Computed values

alpha-SnWO4; r2SCAN+rVV10; density: 7.49 g/cc; E_hull (compound itself excluded from the hull): 4 meV per atom; E_coh per atom: 5.94 eV atom⁻¹
L12 La3In; r2SCAN+rVV10; K0: 39 GPa
Fe3Zn (space group Cmmm); DFT (r2SCAN) (remark: the magnetic order is undecided); maximum atomic magnetic moment μ_max: 2.82 Bohr magnetons; net magnetization: 0.00 T; magnitude of the spin polarization at the Fermi level: 0.00 %; lowest energy among non-FM spin configurations, referenced to FM: -2 meV per magnetic atom
tetragonal Li4IrO4 (space group I4/m, No. 87); DFT (r2SCAN); maximum atomic magnetic moment μ_max: 1.26 Bohr magnetons; net magnetization: 0.00 T; lowest energy among non-FM spin configurations, referenced to FM: -9 meV per magnetic atom
tetragonal ordered Hg0.25Zn0.75S (space group I-42m, No. 121), (102) slab; r2SCAN+rVV10; surface energy σ: 0.59 J/m2
hexagonal CaNi2Zn3 (space group P6/mmm, No. 191); r2SCAN+rVV10; K0: 102 GPa
rhombohedral MgFe2Ti2Sn(PO4)6 (space group R3, No. 146); r2SCANh; r2SCANh band gap: 2.25 eV; difference between the direct and fundamental band gaps (r2SCANh): 0.03 eV
cubic Cs2NaRhF6 (space group Fm-3m, No. 225); r2SCAN+rVV10; net spin moment: 0.00 Bohr magnetons per atom
triclinic Pb15MnS48 (space group P1, No. 1), anion: S; r2SCAN+rVV10; hydrolysis reaction energy ΔE for H2S generation: 0.14 eV per H₂O
CaGd4O7 (space group P-1); PBEsol, at the ground state's structure; Ce(III) 5d level depth below EC (est.): 0.39 eV
triclinic Cu2ZnGeTe3S (space group P1, No. 1), (101) slab; DFT (r2SCAN); surface energy σ: 0.36 J/m2
CuAl31Bi16P16 (space group C2); r2SCAN+rVV10; density: 4.87 g/cc; E_hull (compound itself excluded from the hull): 103 meV per atom; E_coh per atom: 3.67 eV atom⁻¹
monoclinic ZrSnF6 (space group P2/c, No. 13), (001) slab; r2SCAN+rVV10; ionisation potential from a semi-local functional: 7.96 eV; electron affinity Eea calculated with a semilocal XC functional: 3.69 eV
cubic Sc3SeS3 (space group I4_132, No. 214); r2SCAN+rVV10; volume: 20.9 Å³/atom
rhombohedral Cs4MgF6 (space group R-3c, No. 167); hybrid DFT (HSE06); calculated energy band gap: 7.22 eV
LaIr4Ge6 (space group I-42m); DFT (r2SCAN); volume: 18.2 Å³/atom
cubic Mg2Ge3O8 (space group P4_332, No. 212); HSEsol; calculated direct gap Eg^dir: 5.55 eV; density: 4.77 g/cc; E_hull (compound itself excluded from the hull): 42 meV per atom
spinel MgSc2Se4 (space group Fd-3m, No. 227); r2SCAN+rVV10; K0: 65 GPa
orthorhombic Sm2Ir2Ga (space group Immm, No. 71), (112) slab; DFT (r2SCAN); work function: 3.36 eV
trigonal (SF6)(SeF6)11 (space group P-3, No. 147); hybrid DFT (HSE06); bandgap calculated with spin–orbit coupling (SOC): 6.31 eV
orthorhombic Sc2TeS2 (space group Immm, No. 71); hybrid DFT (HSE06); calculated energy band gap: 1.55 eV
monoclinic AuI3 (space group P2_1/c, No. 14); r2SCAN+rVV10; formation energy from the elements: -0.03 eV atom⁻¹
CaZn2P2 (space group P-3m1), (10-11) surface; DFT (r2SCAN); surface energy σ: 0.55 J/m2
orthorhombic MgBeO2 (space group Pna2_1, No. 33); DFT (r2SCAN); density: 3.00 g/cc; E_hull (compound itself excluded from the hull): 103 meV per atom; E_coh per atom: 5.67 eV atom⁻¹